Simulation summary

Q: What does DFT-LDA give for HfW2N3 (R32)?
A: The average DOS within approximately ±0.4 eV of the Fermi level is 0.354 states/eV per atom.

Task: estimate the DFT (PBEsol) result for Ag₂MgSiTe₄ (I4̄2m) (remark: without LO-TO splitting).
Answer: top zone-centre optical mode 347 cm-1

Task: estimate the DFT (PBEsol) result for Nb₂VZn (P4/mmm).
Answer: resistivity–mean free path product in the basal plane 7.640 10⁻¹⁶ Ω m² and (ρλ)_c 11.17 10⁻¹⁶ Ω m²

Task: estimate the DFT (r2SCAN) result for MgV₂S₆ (C2/m) (remark: doubtful).
Answer: total (electronic + ionic) dielectric constant 17.3

Task: estimate the DFT (PBEsol) result for Ba2BiTaO6 (R-3) (remark: without LO-TO splitting).
Answer: top zone-centre optical mode 761 cm-1

Q: What does DFT (r2SCAN) give for NbCu₂ (Immm)?
A: The theoretical density is 8.864 g/cm³, the mean nearest-neighbour (NN) spacing is 2.610 Å, the a is 2.633 Å, the length of lattice vector b is 3.955 Å, the length of lattice vector c is 7.914 Å and the mean Cu-site bond distance (CN = 12) is 2.688 Å.

Task: estimate the BLYP result for ReB₃ (R3̄m).
Answer: average DOS within approximately ±0.2 eV of the Fermi level 0.342 states/eV per atom

Q: What does DFT (r2SCAN) give for TaMoCN (Pmn21)?
A: The room-temperature resistivity is 46.9 uOhm cm.